First-principles data

r²SCAN predicts that LaNiBC (P4/nmm) has an avg. Bader vol. (La) of 19.3 Å3, an avg. Bader vol. (Ni) of 12.5 Å3, an avg. Bader vol. (B) of 7.0 Å3 and an avg. Bader vol. (C) of 16.8 Å3.

r²SCAN predicts that RbGaSnF₆ (#143) has an avg. Bader vol. (Rb) of 25.2 Å3, an avg. Bader vol. (Ga) of 6.5 Å3, an avg. Bader vol. (Sn) of 22.9 Å3 and an avg. Bader vol. (F) of 15.3 Å3.

r²SCAN predicts that TiRh₄Pt₄ (#8) has an avg. Bader vol. (Ti) of 8.7 Å3, an avg. Bader vol. (Rh) of 14.1 Å3 and an avg. Bader vol. (Pt) of 16.4 Å3.

r²SCAN+rVV10 predicts that rock-salt neptunium monoselenide has an avg. Bader vol. (Np) of 22.6 Å3 and an avg. Bader vol. (Se) of 28.3 Å3.

r²SCAN+rVV10 predicts that TlCuThSe₃ (#63) has an avg. Bader vol. (Tl) of 29.9 Å3, an avg. Bader vol. (Cu) of 14.7 Å3, an avg. Bader vol. (Th) of 21.4 Å3 and an avg. Bader vol. (Se) of 31.9 Å3.

r²SCAN predicts that YZrIn₂ (#123) has an avg. Bader vol. (Y) of 18.3 Å3, an avg. Bader vol. (Zr) of 19.1 Å3 and an avg. Bader vol. (In) of 29.1 Å3.

r²SCAN gives Li₂Sn (#63) an avg. Bader vol. (Li) of 4.0 Å3 and an avg. Bader vol. (Sn) of 48.0 Å3.

r²SCAN+rVV10 predicts that Ba₆AsS₄ (#63) has an avg. Bader vol. (Ba) of 30.5 Å3, an avg. Bader vol. (As) of 50.0 Å3 and an avg. Bader vol. (S) of 37.0 Å3.

r²SCAN+U gives Ca₂La₈Cr₅Ti₅O₃₀ (#2) an avg. Bader vol. (Ca) of 11.9 Å3, an avg. Bader vol. (La) of 17.4 Å3, an avg. Bader vol. (Cr) of 7.3 Å3, an avg. Bader vol. (Ti) of 7.2 Å3 and an avg. Bader vol. (O) of 12.0 Å3.

r²SCAN+U predicts that Fr₃VCl₆·4H₂O (#71) has an avg. Bader vol. (Fr) of 43.4 Å3, an avg. Bader vol. (V) of 8.4 Å3, an avg. Bader vol. (O) of 17.2 Å3, an avg. Bader vol. (H) of 1.9 Å3 and an avg. Bader vol. (Cl) of 35.6 Å3.

r²SCAN predicts that ZrNiGe (Pnma) has an avg. Bader vol. (Zr) of 14.0 Å3, an avg. Bader vol. (Ni) of 13.9 Å3 and an avg. Bader vol. (Ge) of 18.7 Å3.

r²SCAN gives Ti₆Ga₂Al (#189) an avg. Bader vol. (Ti) of 13.6 Å3, an avg. Bader vol. (Ga) of 23.1 Å3 and an avg. Bader vol. (Al) of 23.0 Å3.

r²SCAN gives CaRu2Si2 (I4/mmm) an avg. Bader vol. (Ca) of 12.8 Å3, an avg. Bader vol. (Ru) of 20.7 Å3 and an avg. Bader vol. (Si) of 15.0 Å3.

r²SCAN predicts that LiGd2RuO6 (P21/c) has an avg. Bader vol. (Li) of 2.9 Å3, an avg. Bader vol. (Gd) of 13.9 Å3, an avg. Bader vol. (Ru) of 9.5 Å3 and an avg. Bader vol. (O) of 12.5 Å3.

r²SCAN predicts that La₂MnGe₃ (#25) has an avg. Bader vol. (La) of 23.7 Å3, an avg. Bader vol. (Mn) of 19.1 Å3 and an avg. Bader vol. (Ge) of 25.3 Å3.

r²SCAN predicts that Sr3Ga10TiO20 (C2/m) has an avg. Bader vol. (Sr) of 18.1 Å3, an avg. Bader vol. (Ga) of 8.4 Å3, an avg. Bader vol. (Ti) of 6.8 Å3 and an avg. Bader vol. (O) of 14.6 Å3.

r²SCAN+U predicts that Rb₂Tl₃PuO₆ (#12) has an avg. Bader vol. (Rb) of 25.0 Å3, an avg. Bader vol. (Tl) of 30.4 Å3, an avg. Bader vol. (Pu) of 13.2 Å3 and an avg. Bader vol. (O) of 15.0 Å3.

r²SCAN gives CaAg2In4 (Pnma) an avg. Bader vol. (Ca) of 15.1 Å3, an avg. Bader vol. (Ag) of 23.6 Å3 and an avg. Bader vol. (In) of 25.7 Å3.

r²SCAN+rVV10 gives Tb₁₀B₂Br₁₅ (#2) an avg. Bader vol. (Tb) of 17.9 Å3, an avg. Bader vol. (B) of 23.0 Å3 and an avg. Bader vol. (Br) of 35.2 Å3.

r²SCAN+rVV10 gives Tl₆CdI₂Br₆ (#225) an avg. Bader vol. (Tl) of 33.4 Å3, an avg. Bader vol. (Cd) of 17.6 Å3, an avg. Bader vol. (I) of 45.6 Å3 and an avg. Bader vol. (Br) of 38.9 Å3.

r²SCAN+U+rVV10 predicts that In₃TiBr₆ (#14) has an avg. Bader vol. (In) of 29.9 Å3, an avg. Bader vol. (Ti) of 10.5 Å3 and an avg. Bader vol. (Br) of 35.6 Å3.

r²SCAN predicts that Ca₃(PO₄)₂ (tricalcium phosphate) (#38) has an avg. Bader vol. (Ca) of 12.1 Å3, an avg. Bader vol. (P) of 2.8 Å3 and an avg. Bader vol. (O) of 16.5 Å3.

r²SCAN gives MgRu3Si2 (P4/mmm) an avg. Bader vol. (Mg) of 5.1 Å3, an avg. Bader vol. (Ru) of 18.3 Å3 and an avg. Bader vol. (Si) of 9.5 Å3.

r²SCAN+rVV10 predicts that RaCaAs₂ (#187) has an avg. Bader vol. (Ra) of 34.4 Å3, an avg. Bader vol. (Ca) of 15.5 Å3 and an avg. Bader vol. (As) of 40.4 Å3.